Computed values

With r2SCAN meta-GGA, we obtain for AcPdBiSb (P4/nmm, tetragonal) a magnetic moment per atom of 0.00 μB/atom.